First-principles data

Calculations on ScInS2 (P63/mmc) with DFT (PBEsol) (remark: doubtful: the gap is so narrow that the bands may be inverted) yield an electron effective mass of 0.38 mₑ.

Calculations on tetragonal Bi₂O₂Sr₅ (P4/mmm, #123) with r2SCAN meta-GGA yield an electron effective mass of 0.22 mₑ.

Calculations on SrCdS2O8 (P-3m1) with LMBJ yield an electron effective mass of 0.83 mₑ.

With r2SCAN meta-GGA, we obtain for tetragonal ordered Mg₀.₄Zn₀.₆Se (I4̄m2, #119) an electron effective mass of 0.16 mₑ.

With HSE06 hybrid DFT, we obtain for orthorhombic PtS₂Se₂Sn (Imm2, #44) an electron effective mass of 0.40 mₑ.

Calculations on HfSiC2 (Pmc21) with TASK (remark: doubtful) yield an electron effective mass of 0.66 mₑ.

With HSE06 hybrid DFT, we obtain for orthorhombic MgPbSe₃Sn (Imm2, #44) an electron effective mass of 0.20 mₑ.

With r2SCAN meta-GGA, we obtain for Mg2Sb2S4BrCl (Cm) (remark: doubtful) an electron effective mass of 0.44 mₑ.

With r2SCAN meta-GGA, we obtain for monoclinic Mg₂O₃SZr (Cm, #8) an electron effective mass of 0.65 mₑ.

With DFT (PBEsol), we obtain for monoclinic Al₂N₄SnZn (Pm, #6) an electron effective mass of 0.17 mₑ.

Calculations on monoclinic CsFHORb (Cm, #8) with DFT (PBEsol) yield an electron effective mass of 0.46 mₑ.

With DFT (PBEsol), we obtain for NaCa2SbO (P4/mmm) an electron effective mass of 0.14 mₑ.

With r2SCAN+D3(BJ)-ATM, we obtain for trigonal K₃LuNb₂O₈ (P3̄m1, #164) an electron effective mass of 1.06 mₑ.

With r2SCAN meta-GGA, we obtain for tetragonal KLi₂NaSe₂ (P4mm, #99) an electron effective mass of 0.30 mₑ.

Calculations on orthorhombic As₂Mg₃NaPZn (Pmm2, #25) with DFT-LDA yield an electron effective mass of 0.38 mₑ.

Calculations on trigonal Al₂Mg₂S₃Te₂ (P3̄m1, #164) with optB86b-vdW yield an electron effective mass of 0.34 mₑ.